Compound & Symmetry & Case & Method & Formation energy [eV per atom] \\
\hline
Ga3Cu2Na & Cmcm, orthorhombic & - & r2SCAN meta-GGA & -0.15 \\
Zr9S2 & I41/amd, tetragonal & - & r2SCAN meta-GGA & -0.69 \\
TaScO4 & Cmmm, orthorhombic & - & r2SCAN meta-GGA & -3.43 \\
Ti2NbBi & P4/mmm & - & r2SCAN meta-GGA & -0.17 \\
CrP4 & C2/c, monoclinic & - & r2SCAN meta-GGA & -0.31 \\
LaSr8Ba7O16 & R-3m, rhombohedral & - & r²SCAN0 & -2.84 \\
CaZrN2 & R-3m & - & r2SCAN meta-GGA & -1.77 \\
ZnCd2Se2S & Cmc21, orthorhombic & - & HSEsol & -0.79 \\
Ru3YSi2 & P6/mmm, hexagonal & - & DFT (PBEsol) & -0.68 \\
PdCuSe2 & C2/m, monoclinic & - & r2SCAN meta-GGA & -0.20 \\
SnPbSe2 & R-3m, rhombohedral & - & r²SCAN+rVV10 & -0.55 \\
AlPtZr & P-62m, hexagonal & - & r2SCAN meta-GGA & -1.15 \\
Bi4CaO9 & Cmc21, orthorhombic & - & r2SCAN meta-GGA & -1.43 \\
ZnGaAsS & R3m & - & r²SCAN+rVV10 & -0.67 \\
LiCu2Sn & P63/mmc & - & r2SCAN meta-GGA & -0.19 \\
Li2BaZn & R3m & - & rev-vdW-DF2 & -0.09 \\
Al3IrZr2 & P63/mmc, hexagonal & - & r2SCAN meta-GGA & -0.84 \\
Pt2BaP3 & P21/c, monoclinic & - & r²SCAN+rVV10 & -1.01 \\
Pd4Gd3Si4 & Immm, orthorhombic & - & r²SCAN+rVV10 & -0.97 \\
V2Sr2BaO8 & R-3m, rhombohedral & - & r2SCAN meta-GGA & -3.13 \\
CsFeSiO4 & Pna21 & - & r²SCAN+U & -2.45 \\
SnNaSbTe3 & P3m1, trigonal & - & r²SCAN+rVV10 & -0.45 \\
In2BaP2 & P21/m, monoclinic & - & r²SCAN+rVV10 & -0.77 \\
Ag3O & P-31m, trigonal & - & r2SCAN meta-GGA & -0.13 \\
Ca5Sb2Te2 & R-3m, rhombohedral & - & HSE06 hybrid DFT & -1.39 \\
Sr3Mg8CdP8O32 & P-3, trigonal & no spin & PBE0 & -2.75 \\
Hf4Ca23GeO32 & Cm, monoclinic & - & r2SCAN meta-GGA & -3.27 \\
V5NbC3 & C2/m, monoclinic & - & r²SCAN+rVV10 & -0.48 \\
CsBSe3 & P21/c & - & r²SCAN+rVV10 & -0.71 \\
Sr4ZnO5 & I4 & - & r2SCAN meta-GGA & -2.60 \\
Cu63V & Fm-3m, cubic & no spin & r2SCAN meta-GGA & 0.02 \\
SbTe5 & P2/m & - & r²SCAN+rVV10 & 0.01 \\